Computed values

cobalt (P6$_3$/mmc), C atoms randomly occupying interstitial sites, defect-to-lattice-site ratio 3.1:100, initial spin moments aligned parallel, no thermal displacements, directional average
functional: LDA + Kubo-Greenwood on PBEsol geometries
remark: not checked against measurements; the extrapolation to zero broadening is over 20% unsure; functionals differ widely on it
residual resistivity of one spin channel alone (spin parallel to the starting moments): 19 μΩ cm
residual resistivity of one spin channel alone (spin antiparallel to the starting moments): 39 μΩ cm